First-principles data

WCoNi2Si5 [P3m1, trigonal] by GGA-PBEsol → bulk modulus 185 GPa